{"compound": "MgMn2GeN", "space_group": "P4/mmm, tetragonal", "method": "DFT-r2SCAN", "heat of formation [eV/atom]": -0.42}
{"compound": "LiCrMnGe (lithium chromium manganese germanide)", "space_group": "F-43m, cubic", "method": "DFT-r2SCAN", "heat of formation [eV/atom]": -0.21}
{"compound": "CsMn4As3 (cesium manganese arsenide)", "space_group": "P4/mmm, tetragonal", "method": "DFT-PBE", "heat of formation [eV/atom]": -0.23}
{"compound": "chlorine monofluoride", "space_group": "P21/c, monoclinic", "method": "r2SCAN+rVV10", "heat of formation [eV/atom]": -0.49}
{"compound": "SmPdAs", "space_group": "P-62m", "method": "DFT-PBE", "heat of formation [eV/atom]": -1.16}
{"compound": "NaBeAsO4", "space_group": "Cc, monoclinic", "method": "DFT-r2SCAN", "heat of formation [eV/atom]": -2.07}
{"compound": "BeAl2Se4 (beryllium aluminum selenide)", "space_group": "I-4, tetragonal", "method": "DFT-PBE", "heat of formation [eV/atom]": -0.83}
{"compound": "lead monoselenide", "space_group": "I4/m, tetragonal", "method": "DFT-r2SCAN", "heat of formation [eV/atom]": -0.57, "measured": "PbSe (Fm-3m): formation enthalpy -25.1 kcal/mol, or -0.544 eV/atom (298 K, hot-zone calorimetry)"}
{"compound": "MgCuP", "space_group": "P63/mmc", "method": "DFT-r2SCAN", "heat of formation [eV/atom]": -0.46}
{"compound": "TlAlF6 (thallium aluminum fluoride)", "space_group": "P4122, tetragonal", "method": "PBE0", "heat of formation [eV/atom]": -2.77}
{"compound": "dicesium cerium hexachloride", "space_group": "P-3m1, trigonal", "method": "DFT-r2SCAN", "heat of formation [eV/atom]": -2.37, "measured": "Cs2CeCl6 (phase not stated): formation enthalpy -1974.1 kJ/mol (298 K)"}
{"compound": "BaPb2O3 (barium lead oxide)", "space_group": "Cm, monoclinic", "method": "r2SCAN+rVV10", "heat of formation [eV/atom]": -1.71}
{"compound": "LaBiAl2O6 (lanthanum bismuth aluminum oxide)", "space_group": "Pc, monoclinic", "method": "DFT-r2SCAN", "heat of formation [eV/atom]": -2.93}
{"compound": "UPd2Ge2 (uranium palladium germanide)", "space_group": "I4/mmm, tetragonal", "method": "DFT-r2SCAN", "heat of formation [eV/atom]": -0.60}
{"compound": "RbBa2Br5 (rubidium barium bromide)", "space_group": "I4/mcm, tetragonal", "method": "r2SCAN+rVV10", "heat of formation [eV/atom]": -2.38}
{"compound": "Nb4SiSb2", "space_group": "I4/mcm, tetragonal", "method": "r2SCAN+rVV10", "heat of formation [eV/atom]": -0.54}
{"compound": "LiNi2TeO6", "space_group": "R3, rhombohedral", "method": "DFT-r2SCAN", "heat of formation [eV/atom]": -1.32}
{"compound": "NaMnPO4·3H2O", "space_group": "P3", "method": "r2SCAN+U+rVV10", "heat of formation [eV/atom]": -1.66}
{"compound": "TlHgF3 (thallium mercury fluoride)", "space_group": "Pnma, orthorhombic", "method": "r2SCAN+rVV10", "heat of formation [eV/atom]": -1.75}
{"compound": "SrCaPt", "space_group": "F-43m", "method": "DFT-PBE", "heat of formation [eV/atom]": -0.69}
{"compound": "Th3IrAs2 (thorium iridium arsenide)", "space_group": "P4/nmm, tetragonal", "method": "DFT-r2SCAN", "heat of formation [eV/atom]": -1.39}
{"compound": "Eu2H2(BH4)Br", "space_group": "Pmm2, orthorhombic", "method": "DFT-r2SCAN", "heat of formation [eV/atom]": -0.78}
{"compound": "LuScB4 (lutetium scandium boride)", "space_group": "P6/mmm, hexagonal", "method": "DFT-r2SCAN", "heat of formation [eV/atom]": -0.83}
{"compound": "V5O12 (vanadium oxide)", "space_group": "P-1, triclinic", "method": "DFT-r2SCAN", "heat of formation [eV/atom]": -2.46}
{"compound": "TbRhIn intermetallic", "space_group": "P-62m, hexagonal", "method": "DFT-PBE", "heat of formation [eV/atom]": -0.74}
{"compound": "RbZrAsS", "space_group": "R3m, rhombohedral", "method": "DFT-HSE06", "heat of formation [eV/atom]": -1.27}
{"compound": "CsCuMgSe2", "space_group": "I-4m2", "method": "DFT-PBE", "heat of formation [eV/atom]": -0.96}
{"compound": "BaSrHfO4", "space_group": "Pnma", "method": "HSEsol", "heat of formation [eV/atom]": -3.32}
{"compound": "SmScSi (samarium scandium silicide)", "space_group": "P4/nmm, tetragonal", "method": "DFT-PBE", "heat of formation [eV/atom]": -0.62}
{"compound": "Ca5(O2)4Cl2", "space_group": "C2, monoclinic", "method": "DFT-r2SCAN", "heat of formation [eV/atom]": -2.25}
{"compound": "SrSe7O15", "space_group": "Pc", "method": "r2SCAN+rVV10", "heat of formation [eV/atom]": -1.01}
{"compound": "ferrous niobate", "space_group": "P42/mnm, tetragonal", "method": "DFT-PBE", "heat of formation [eV/atom]": -2.27}